{"formula": "Ge3C2", "sg": "Imm2, orthorhombic", "case": "8 GPa", "xc": "rev-vdW-DF2", "density of states N(E) averaged over approximately E_F ± 0.2 eV [states/eV per atom]": 0.136}
{"formula": "GeTeSe4", "sg": "Cmmm, orthorhombic", "case": "1.5 GPa", "xc": "PET-OMAD-S (machine-learned potential)", "remark": "doubtful: it relaxed to a cell whose proportions differ from the given one's by over 8%", "cell volume per atom [Å3/atom]": 25}
{"formula": "TaBiCa2O6", "sg": "I4/m, tetragonal", "xc": "DFT (PBEsol)", "E_form [eV atom⁻¹]": -2.6}
{"formula": "NbGaC2", "sg": "P63mc, hexagonal", "xc": "DFT (PBEsol)", "crystallographic density D_x [g/cm³]": 5.910, "average nearest-neighbour interatomic distance [angstrom]": 2.023, "lattice parameter along the a axis [angstrom]": 3.437, "unit cell dimension c [angstrom]": 10.25, "Nb-site bond length averaged over the 4 nearest neighbours [angstrom]": 2.041}
{"formula": "InSc2AlO6", "sg": "R3", "case": "+1.5% biaxial strain in the (0001) plane", "xc": "DFT (PBEsol)", "average electron effective mass [mₑ]": 0.44}
{"formula": "Cr2CuO4", "sg": "Fd-3m, cubic", "xc": "DFT (PBEsol)", "remark": "doubtful", "density of states N(E) averaged over approximately E_F ± 0.4 eV [states/eV per atom]": 0.514, "spin polarization near E_F [%]": 98.23}
{"formula": "cubic antiperovskite Na3OCl", "xc": "GW (G0W0 from PBEsol)", "computed band gap [eV]": 4.4}
{"formula": "CaSr3Se4", "sg": "Cmmm, orthorhombic", "xc": "PET-OMAD-S+D3(BJ) (machine-learned potential)", "cell volume per atom [Å3/atom]": 27}
{"formula": "Bi3SbTe6", "case": "sheet, +2.4% biaxial strain in its plane", "xc": "DFT (PBEsol)", "average nearest-neighbour interatomic distance [angstrom]": 3.058, "vertical distance between the top and bottom atoms [angstrom]": 7.290, "shortest Sb–neighbor distance in the first coordination shell [angstrom]": 2.957, "maximum first-shell bond length around antimony [angstrom]": 3.211}
{"formula": "calcite CaCO3", "sg": "R-3c, rhombohedral", "case": "4 GPa", "xc": "DFT (PBEsol)", "computed E_g^dir [eV]": 5.125}
{"formula": "quadruple perovskite HgMn7O12", "sg": "R-3, rhombohedral", "xc": "PBE+U", "E_form [eV atom⁻¹]": -1.8}
{"formula": "GaS", "case": "sheet", "xc": "MS2", "hole eff. mass (directional harmonic avg.) [mₑ]": 3.032}
{"formula": "ScB2N3", "sg": "Cmc21, orthorhombic", "xc": "SevenNet-l3i5 (machine-learned potential)", "E_form [eV atom⁻¹]": -1.1}
{"formula": "In6SSe2Te6", "case": "sheet, same cell size and shape as Sb6SSe2Te6", "xc": "PBE+D3(BJ)", "remark": "doubtful", "work function Φ [eV]": 5.3}
{"formula": "ScGa2AlO6", "sg": "R3", "xc": "SevenNet-0 (machine-learned potential)", "remark": "without LO-TO splitting", "highest-frequency Γ mode without LO–TO splitting [1/cm]": 661}
{"formula": "epsilon-TiH2", "sg": "I4/mmm, tetragonal", "xc": "DFT (PBEsol)", "E_form [eV atom⁻¹]": -0.6, "expt.": "formation enthalpy = -144.3 kJ/mol (298.15 K)"}
{"formula": "ScInN2", "sg": "P3m1, trigonal", "xc": "B3LYP", "computed band gap [eV]": 2.9}
{"formula": "Hf3As4", "sg": "I-43d, cubic", "xc": "r2SCAN meta-GGA", "computed band gap [eV]": 0.0}
{"formula": "pyrochlore TaAgO3", "sg": "Fd-3m, cubic", "xc": "PW91", "average electron effective mass [mₑ]": 0.42}
{"formula": "InAlN2", "sg": "P3m1", "case": "-1% biaxial strain in the (0001) plane", "xc": "PET-OMAD-S (machine-learned potential)", "energy difference ΔE with respect to the unstrained lattice [meV per atom]": 2.442, "mean in-plane stress σ_∥ (positive = tensile) [GPa]": -3.077}
{"formula": "SnGeO4", "sg": "P2/c, monoclinic", "case": "biaxial ε_∥ = +1%, (001) plane", "xc": "rigid-ion Morse (force field)", "energy difference ΔE with respect to the unstrained lattice [meV per atom]": 2.738, "mean in-plane stress σ_∥ (positive = tensile) [GPa]": 4.092}
{"formula": "Sn2GeSi3N8", "sg": "Pm, monoclinic", "case": "under +2.25% shear between [010] and [100]", "xc": "HSE06@PBE", "computed band gap [eV]": 3.2}
{"formula": "In4SbBi3", "sg": "Amm2, orthorhombic", "case": "uniaxial strain ∥ [010]: +1.6%", "xc": "DFT (PBEsol)", "density of states N(E) averaged over approximately E_F ± 0.2 eV [states/eV per atom]": 0.309, "energy difference ΔE with respect to the unstrained lattice [meV per atom]": 0.857, "uniaxial stress (tension positive) [GPa]": 0.511}
{"formula": "NbTiN2", "sg": "C2/m, monoclinic", "xc": "WC", "density of states N(E) averaged over approximately E_F ± 0.2 eV [states/eV per atom]": 0.414}
{"formula": "GeSiN2O", "sg": "Cm, monoclinic", "case": "biaxial ε_∥ = -0.5%, (001) plane", "xc": "PET-OMat-S (machine-learned potential)", "remark": "without LO-TO splitting", "highest-frequency Γ mode without LO–TO splitting [1/cm]": 969}
{"formula": "In3As2Sb", "sg": "P3m1, trigonal", "xc": "r2SCAN meta-GGA", "cell volume per atom [Å3/atom]": 31}
{"formula": "Tl2Co3CrSe4", "sg": "P-4m2, tetragonal", "xc": "rev-vdW-DF2", "remark": "doubtful", "cell volume per atom [Å3/atom]": 20}
{"formula": "In5P3As2", "sg": "R3m", "case": "at 3 GPa", "xc": "DFT (PBEsol)", "volumetric change [%]": -4.257}
{"formula": "SnGeSTe", "sg": "R3m", "xc": "revTPSS", "cell volume per atom [Å3/atom]": 26}
{"formula": "AlSc2YN4", "sg": "P4/mmm, tetragonal", "xc": "DFT-LDA", "remark": "doubtful", "elastic tensor component C44 [GPa]": 152.3, "Voigt-Reuss-Hill Poisson ratio ν_VRH": 0.207, "longitudinal wave velocity of the polycrystalline aggregate [km/s]": 9.143, "transverse acoustic velocity v_T in polycrystalline form [km/s]": 5.554, "θ_D^el [K]": 815.4}
{"formula": "WTiSe2Te2", "sg": "P3m1", "xc": "PBE+D3(BJ)", "cell volume per atom [Å3/atom]": 23}
{"formula": "Ge2Ga2Se5", "sg": "P-3m1, trigonal", "xc": "PET-OMat-S (machine-learned potential)", "remark": "doubtful: it includes the strain energy of another functional's geometry", "E_form [eV atom⁻¹]": -0.3}